According to HSE06, monoclinic Gd₂O₇V₂ [C2, no. 5] has a theoretical band-gap energy of 2.4 eV. At the HSE06 level, triclinic Cl₂CuSe₆ [P1̄, no. 2] shows a theoretical band-gap energy of 1.4 eV. At the HSE06 level, tetragonal C₂₄H₂₀N₄ [I4̄2m, no. 121] shows a theoretical band-gap energy of 3.9 eV. According to r2SCAN, monoclinic COs₂Si₂Th₂ [C2/m, no. 12] has a theoretical band-gap energy of 0.0 eV.